At the r2SCAN ΔSCF on r2SCAN+rVV10 geometries level, a surface Hf atom (bonded to 3 O and 4 F, and to O of the adsorbate; 2.2 Å below the adsorbate-free surface's top heavy atom) beside intact adsorbed dicobalt hexacarbonyl tert-butylacetylene on HfO2(-111) (monoclinic, fluorinated, F coverage 18.3 nm⁻²) (adsorbate coverage of 0.76 per nm²) (remark: its lab check passed, but had no case like this; the surface is metastable, as it has a lower form; a bond of the surface opens; less sure for a transition metal in a compound) shows an initial-state term of ΔEB(Hf 4f7/2) relative to the substrate line of 0.82 eV.